Simulation summary

According to rev-vdW-DF2, MoO2I2 adsorbed on Mo(110) precovered with 5.3 I per nm² (1.12 nm² cell) (remark: this method missed its lab check on clean surfaces; the layer rearranges into a higher form than its reference, and a lower one may exist) has an adsorption energy E_ads (negative = bound) of -3.22 eV.

At the optB88-vdW//rev-vdW-DF2 level, CH3 adsorbed on Al-terminated Al3Ta(110) precovered with 7.2 Br per nm² (1.4 nm² cell) (remark: the same calculation in rev-vdW-DF2 missed its lab check on clean surfaces; the surface itself rearranges; the layer rearranges into a lower form than its reference; may include a further rebuilding of the surface) shows an adsorption energy E_ads (negative = bound) of -1.81 eV and an adsorption energy penalty vs. the clean surface (positive = weaker binding) of 0.33 eV.

According to rev-vdW-DF2, acetylacetone (enol) adsorbed on bare ZrN(100) (coverage 0.73 per nm², intact) (remark: the same calculation in r2SCAN+rVV10 missed its lab check) has an adsorption energy (negative if bound) of -2.64 eV.

At the optB88-vdW//rev-vdW-DF2 level, NO adsorbed on Ru(0001) precovered with 2.9 tmm per nm² (1.02 nm² cell, tmm: trimethylenemethane) (remark: the same calculation in rev-vdW-DF2 missed its lab check on clean surfaces) shows an adsorption energy E_ads (negative = bound) of -2.75 eV and an adsorption energy penalty vs. the clean surface (positive = weaker binding) of 0.04 eV.

At the RPBE-D3//r2SCAN+rVV10 level, SiMe3(OH) adsorbed on bare monoclinic HfO2(-111) (coverage 0.76 per nm², intact) (remark: not checked against measurements; at best metastable, as a reacted form is lower in r2SCAN+rVV10) shows an adsorption energy (negative if bound) of -1.38 eV.

At the r2SCAN+rVV10 level, NF3-adsorbed hydroxylated wurtzite ZnO(0001) slab with 5.6 bridging OH/nm² (not dissociated, surface concentration 0.92E14 cm-2) (remark: not checked against measurements; the slab has an unscreened polarization field; at best metastable, as a reacted form is lower in r2SCAN+rVV10) shows an adsorption energy (negative if bound) of -0.33 eV.

At the rev-vdW-DF2 level, Ir(EtCp)(chd) adsorbed on Ir(211) precovered with 7.7 CO per nm² (1.82 nm² cell, chd: 1,3-cyclohexadiene) (remark: this method missed its lab check on clean surfaces; an adsorbate's ring lies on the surface, and has nearly left its metal) shows an adsorption energy E_ads (negative = bound) of -2.38 eV and an adsorption energy penalty vs. the clean surface (positive = weaker binding) of 2.59 eV.

At the r2SCAN+rVV10//rev-vdW-DF2 level, CH2NH adsorbed on the Al/Cu-terminated (101) surface of θ-CuAl2 (remark: the same calculation in rev-vdW-DF2 missed its lab check) shows an adsorption energy E_ads (negative = bound) of -1.87 eV and a formation energy referenced to gas-phase CH4, NH3 and H2 of 0.81 eV.

According to RPBE//rev-vdW-DF2, Co(Me-amd)2 adsorbed on Co/Si-terminated CoSi(100) precovered with 14.1 Si per nm² (1.56 nm² cell, Me-amd: N,N'-dimethylacetamidinate) (remark: the same calculation in rev-vdW-DF2 missed its lab check on clean surfaces; the surface itself rearranges) has an adsorption energy E_ads (negative = bound) of -2.18 eV.

At the rev-vdW-DF2//r2SCAN+rVV10 level, Zr(NEtMe)4 adsorbed on Si(111), with one Cl on each top Si atom (coverage 0.65 per nm², intact) (remark: not checked against measurements; the gap nearly closes, so it's sensitive to the cell and method) shows an adsorption energy (negative if bound) of -0.66 eV.

According to HSE06-D3//r2SCAN+rVV10, ZrCl4 on hexagonal La2O3(0001) after fluorination, bearing 15.0 F per square nanometre (not dissociated, surface concentration 0.83E14 cm-2) (remark: not checked against measurements; one of several forms of this termination; the surface is metastable, as it has a lower form; a bond of the surface opens) has an adsorption energy (negative if bound) of -1.98 eV.

At the rev-vdW-DF2 level, Si2H6/CO-covered tetragonal MoSi2(112) (Si-terminated, 9.7 CO/nm²) (supercell area of 1.24 nm²) (remark: this method missed its lab check on clean surfaces; the surface itself rearranges; the layer has a lower arrangement that the search missed; may include a further rebuilding of the surface) shows an adsorption energy E_ads (negative = bound) of -0.32 eV and an adsorption energy penalty vs. the clean surface (positive = weaker binding) of 0.07 eV.